Simulation summary

Task: estimate the harmonic transition-state theory on rev-vdW-DF2 result for BBr* dissociation to B* and Br* on the Mo(110) surface (remark: this method missed its lab check on barriers).
Answer: log10 of the forward rate coefficient in s⁻¹ at 200 °C 11.5, log10 of the forward rate coefficient in s⁻¹ at 300 °C 11.6, log10 of the forward rate coefficient in s⁻¹ at 400 °C 11.7 and log10(k$_{rev}$/s⁻¹) at 300 °C, per site at unit coverages 4.3